{"formula": "Ge4Se3S", "sg": "P-1", "case": "Ar in an interstitial position, chemically ordered alloy", "xc": "DD-RSH-CAM", "remark": "this charge state isn't settled", "shortest Ar–Ge bond length, q = -2 [Å]": 2.88}
{"formula": "adsorbate-free α-Al2O3(1-102)", "case": "ordered monolayer of the phosphonic acid C10H6F17O3P (R-PO(OH)2 → RPO3H* + H*, R = 1H,1H,2H,2H-perfluorodecyl, H* on a surface anion), surface density 3.08 molecules per nm², 3 in each cell", "xc": "optB88-vdW on rev-vdW-DF2 geometries", "remark": "this kind of calculation missed its lab check; such changes were mostly too negative; protons moved, so the layer isn't quite the equation's product", "WF shift vs. uncoated substrate (flat-band vacuum-level step) [eV]": 0.71}
{"formula": "gallium zinc oxide (amorphous, 1 Ga per 1 Zn)", "case": "O atom (neighbours Ga at 1.81 Å (which has 4 O), Zn at 1.87 Å (4 O), Zn at 2.07 Å (5 O); 2.63 Å from the defect) at an O vacancy (charge +2; the missing O was bonded to 2 Ga and 2 Zn; nearest metals Ga at 2.2 Å, Zn at 2.4 Å, Zn at 2.5 Å, Ga at 2.6 Å and Ga at 3.2 Å), broadened by 1 eV, energy scale aligned to the experimental peak of ZnO", "xc": "r²SCAN with a full core hole", "remark": "not checked against measurements; a learned potential made the glass", "σ_peak (O K-edge absorption, 1st of 3 peaks) [Mb]": 1.02, "O K-edge absorption cross section at the 2nd of 3 peaks [Mb]": 0.48, "peak absorption cross section σ_peak at the oxygen K edge (3rd peak out of 3) [Mb]": 0.43}
{"formula": "MgZn3Se4", "sg": "P-43m", "case": "Sr on Zn's site, an ordered alloy", "xc": "DD-RSH-CAM", "remark": "a charge may not be stable", "E(0/2+) - E_VBM [eV]": 0.15, "E_CBM - E(0/2+) [eV]": 3.22}